DFT results

ordered Hf0.5Ti0.5Si [Pmn21] by PET-OMat-S (machine-learned potential) => E_form -0.78 eV per atom